Calculated properties

Formula	Case	Method	H-C distance (forming bond) [angstrom]	Mayer's bond order for the nascent hydrogen-carbon bond
transition state for the gas-phase protolysis reaction Rh(CH2CHCH2)(CO)2 + HBr → RhBr(CO)2 + CH3CHCH2	via the spin-singlet route	ωB97X-D3(BJ)	1.55	0.27
transition state for the gas-phase protolysis reaction In(CH3)I2 + HI → InI3 + CH4	via the spin-singlet route	ωB97X-D3(BJ)	1.63	0.23
transition state for the gas-phase protolysis reaction Nb(CH3)3Cl2 + N2H4 → Nb(NH2NH)(CH3)2Cl2 + CH4	via the spin-singlet route	ωB97X-D3(BJ)	1.43	0.41
transition state of the gas-phase protolysis Ni(CH2CHCH2)Cp + CH3CH2OH → Ni(CH2CHCH2)(CH3CH2O) + CpH	via the spin-singlet route	ωB97X-D3(BJ)	1.26	0.61